When Sr2La2Cu3FeO10 (#55) is calculated with r2SCAN+U, the mean Bader charge (Sr) is 1.61 e, the mean Bader charge (La) is 2.15 e, the mean Bader charge (Cu) is 1.07 e, the mean Bader charge (Fe) is 1.89 e and the mean Bader charge (O) is -1.26 e.
When CsFeScF6 (#5) is calculated with r2SCAN+U, the mean Bader basin volume (Cs) is 37.5 Å³, the mean Bader basin volume (Fe) is 10.1 Å³, the mean Bader basin volume (Sc) is 8.2 Å³ and the mean Bader basin volume (F) is 16.9 Å³.
We ran r2SCAN+rVV10 shifted to the HSE06 gap on C11H8N2OPbS (P-1) and found that its onset of direct absorption at 1 per μm is 3.13 eV, its calculated onset above band gap is 0.04 eV, its onset of direct absorption at 10 per μm is 3.38 eV, its direct absorption at 589 nm is 0.00 per μm and its efficiency of an ideal solar cell 0.5 μm thick by direct absorption is 3.1 %.
When LaMg7Cu5 (#44) is calculated with DFT (r2SCAN), the volume is 18.0 Å³/atom.
When Sc4Rh3Ge (Pmmm) is calculated with DFT (r2SCAN), the unscreened plasma energy of free electrons is 4.16 eV, the least unscreened plasma energy over polarisations is 3.75 eV, the lowest plasmon is 13.50 eV, the plasmonic quality −ε1/ε2 at 633 nm is 0.39, the sunlight absorbed by an opaque piece is 42 % and the daylight through a 10 nm film is 43 %.
We ran r2SCAN+rVV10 on AsTe2 (#4) and found that its nearest neighbours (As–Te) is 2.59 Å.
When VAgAl2 (#123) is calculated with DFT (r2SCAN), the wavelength (dip in reflectance) is 440 nm and the reflectance (dip in reflectance) is 47 %.
When Ba6Bi2PN (P21/c) is calculated with r2SCAN+rVV10, the electrons per atom (filled shells, Ba 5p) is 6.0, the band centre from the valence band top (filled shells, Ba 5p) is -13.44 eV, the electrons per atom (filled shells, Bi 6s) is 1.8, the band centre from the valence band top (filled shells, Bi 6s) is -9.70 eV, the electrons per atom (filled shells, Bi 6p) is 4.8 and the band centre from the valence band top (filled shells, Bi 6p) is -1.19 eV.
When NaWF6 (C2/m) is calculated with hybrid DFT (HSE06), the calculated band gap is 2.10 eV.
When Sr2ScPd3As4 (#115) is calculated with DFT (r2SCAN), the mean Bader basin volume (Sr) is 18.8 Å³, the mean Bader basin volume (Sc) is 12.0 Å³, the mean Bader basin volume (Pd) is 21.3 Å³ and the mean Bader basin volume (As) is 23.9 Å³.
We ran DFT (r2SCAN) on Sr3Pt7Si2 (#166) and found that its width of hyperbolic range is 0.00 eV and its mean interband ε2 from 800 to 2500 nm is 40.
We ran DFT (r2SCAN) on Sc2ZrN2 (#166) and found that its colour CIELAB (L*) is 77, its colour CIELAB (a*) is 0.00, its colour CIELAB (b*) is 6 and its colour CIELAB (C*) is 6.
We ran DFT (r2SCAN) on MoPt2-type CrNi2 and found that its log moment slope with log volume is 1.87 and its hydrostatic bulk modulus is 181 GPa.
We ran DFT (r2SCAN) on NaCuF3 (P21/c) and found that its electron mass (at 2° from the normal to the ab plane) is 3.9 m_e, its electron mass (along b) is 7.2 m_e and its electron mass (at 2° from a) is 16 m_e.
We ran DFT (r2SCAN) on Ca2Cu4GeSi (#164) and found that its permittivity at 633 nm (ε1) is -6.7 and its permittivity at 633 nm (ε2) is 12.
When CsErCuSe3 (Cmcm) is calculated with r2SCAN+rVV10, the volume is 28.1 Å³/atom.